First-principles data

Formula  Space group  Functional  Formation energy [eV/atom]
KH4Cl5  I41/a  r²SCAN+rVV10  -0.96
LiMnTe$_{2}$  I$\bar{4}$2d  r²SCAN  -0.61
GdRh6SnB2  P4/mmm  r²SCAN  -0.61
Li$_{6}$NH$_{3}$  C2/c  GGA-PBE  -0.34